| formula | symmetry | method | remark | calculated band gap [eV] |
|---|---|---|---|---|
| TiVMn2S8 | P1 | HSE06 | doubtful: the gap is so narrow that the bands may be crossed or inverted | 0.1 |
| Cr3W3Ge2 | R32 | PBEsol | - | 0.0 |